Computed values

## In2Zn (I4/mcm, tetragonal)
WC results
ΔEf: 0.0 eV per atom

## Ru3Pd3Ta2Si4 (I4/mmm, tetragonal)
PBEsol results
ΔEf: -0.4 eV per atom

## CrVMoTaC2 (P4mm, tetragonal)
HSE06 results
ΔEf: -0.2 eV per atom

## Cd3ZnSe3Te (Pm)
LDA results
remark: doubtful: it includes the strain energy of another functional's geometry
ΔEf: -0.5 eV per atom

## Ba3Sr (I4/mmm)
r2SCAN+SOC results
ΔEf: 0.0 eV per atom

## TiTa4VC6 (P-3m1, trigonal)
LDA results
remark: doubtful: it includes the strain energy of another functional's geometry
ΔEf: -0.7 eV per atom

## TaTi2CN2 (Imm2, orthorhombic)
PET-OMAD-S (machine-learned potential) results
ΔEf: -1.5 eV per atom

## Ti2HfMoC4 (P2/m)
AM05 results
remark: doubtful: it includes the strain energy of another functional's geometry
ΔEf: -0.7 eV per atom

## Zn2SrAs2 (P-3m1, trigonal)
SG4 results
ΔEf: -0.6 eV per atom

## CuRu2Nb (P4/mmm, tetragonal)
HSE06 results
ΔEf: -0.1 eV per atom

## Zn2NbMg (Fm-3m, cubic)
TPSS results
ΔEf: 0.1 eV per atom

## TaWTiC3 (P3m1, trigonal)
r2SCAN results
ΔEf: -0.6 eV per atom

## Ba2SeH2 (P-3m1, trigonal)
HSE06 results
ΔEf: -1.2 eV per atom

## Pd3YP (I4mm, tetragonal)
PBEsol results
ΔEf: -0.9 eV per atom

## Zn7MgS4O4 (Cm, monoclinic)
PBEsol results
ΔEf: -1.2 eV per atom

## ZnTiZr (I4mm, tetragonal)
r2SCAN+SOC results
ΔEf: -0.2 eV per atom

## Sr2HfZrP4 (P2/m)
BLYP results
ΔEf: -1.4 eV per atom

## TiHf2S6 (C2/m, monoclinic)
HSE06+D3(BJ) results
remark: doubtful: it includes the strain energy of another functional's geometry
ΔEf: -1.7 eV per atom

## potassium aurate (C2/m, monoclinic)
HSE06 results
ΔEf: -0.7 eV per atom

## Sn2Li2RbCsS4 (Cm, monoclinic)
r2SCAN results
ΔEf: -1.1 eV per atom

## AuBa2 (I4/mmm, tetragonal)
MACE-MPA-0 (machine-learned potential) results
ΔEf: -0.5 eV per atom

## InAg2Ca (Fm-3m, cubic)
r2SCAN-L results
ΔEf: -0.3 eV per atom

## AlIn2As2Sb (I-4m2, tetragonal)
PBEsol results
ΔEf: -0.2 eV per atom

## GaInPd2Ti2 (P-6m2, hexagonal)
SCAN results
remark: doubtful: it includes the strain energy of another functional's geometry
ΔEf: -0.6 eV per atom

## PdGeS4 (P2/m, monoclinic)
optPBE-vdW results
ΔEf: -0.3 eV per atom

## Ga5AlN4Sb2 (P3m1)
r2SCAN results
ΔEf: -0.4 eV per atom

## Bi2Cd2Sr (P-3m1, trigonal)
LDA results
ΔEf: -0.4 eV per atom

## Al3Ag2Sr (P6/mmm, hexagonal)
r2SCAN results
ΔEf: -0.3 eV per atom

## MoW (Cmmm, orthorhombic)
r2SCAN results
ΔEf: 0.0 eV per atom

## ZrMnAu4 (C2/m)
optPBE-vdW results
ΔEf: -0.4 eV per atom

## GaMg2Zr (I4/mmm, tetragonal)
PET-OMAD-S (machine-learned potential) results
ΔEf: -0.1 eV per atom

## SnInS3 (P-31m, trigonal)
rVV10 results
ΔEf: -0.5 eV per atom